CO-covered Al-terminated NiAl(100), 1.0 nm² cell by optB88-vdW//rev-vdW-DF2 (remark: not checked against measurements; lies above a mixture of thinner and denser layers in rev-vdW-DF2) -> average adsorption energy per adsorbate at a coverage of 6.0 nm⁻² (negative if bound) -1.34 eV, average adsorption energy per adsorbate at a coverage of 8.0 nm⁻² (negative if bound) -1.13 eV